{"compound": "SrVZnF6", "space_group": "P312", "system": "(11-20) face, t_film = 5.4 Å", "method": "DFT (PBEsol)", "largest spin moment on one atom [μB]": 2.169}